DFT results

## Al2Se5 (I4/m), -2% uniaxial strain along [100]
DFT (r2SCAN) results
strain energy: 1.639 meV per atom
applied uniaxial stress (σ > 0 for tension): -1.071 GPa

## AgPt2S3 (P-3m1, no. 164)
DFT (PBEsol) results
E_form: -0.36 eV per atom

## Zn2Hg2BeTe5 (R3m, no. 160)
PET-OMat-S (machine-learned potential) results
bulk elastic modulus: 40 GPa

## CoPtSi4 (P4/mmm)
BEEF-vdW results
E_form: -0.37 eV per atom

## PtSrH4 (Immm, no. 71)
DFT (PBEsol) results
CBM effective mass: 0.26 mₑ

## Pt3Se2S6 (P1, no. 1)
LAK results
remark: doubtful: it includes the strain energy of another functional's geometry
alloy formation enthalpy from the R-3 parent compounds Pt3Se8 and Pt3S8: 17.01 meV per atom

## Co5Mn (P-62m, no. 189)
PET-OMat-S (machine-learned potential) results
bulk elastic modulus: 95 GPa

## RhTa (Pnma, no. 62)
DFT-LDA results
remark: doubtful: it includes the strain energy of another functional's geometry
E_form: -0.43 eV per atom

## cubic strontium fluoride
PET-OMAD-S (machine-learned potential) results
bulk elastic modulus: 74 GPa
experimental value: bulk modulus 70.6 GPa (260 K, from single-crystal elastic constants)

## NiCoZrSi2 (I-4m2, no. 119), uniaxially strained by +1% along [001]
DFT (r2SCAN) results
unit-cell parameter a: 3.748 Å
unit-cell parameter c: 9.686 Å
density ρ: 6.470 g cm⁻³
average distance from each atom to its closest neighbor: 2.379 Å
minimum first-shell distance around Ni: 2.248 Å
distance from Ni to its farthest first-shell neighbor: 2.248 Å

## Zn2MgS3 (P3m1, no. 156), external pressure of 0.5 GPa
DFT (PBEsol) results
remark: without LO-TO splitting
top zone-centre optical mode: 383 1/cm

## Al2In2Sc3N7 (R-3m, no. 166), biaxial ε∥ = -1%, (0001) plane
DFT (r2SCAN) results
minimum optical phonon frequency ω_min at the Γ point (imaginary modes negative): 77.39 1/cm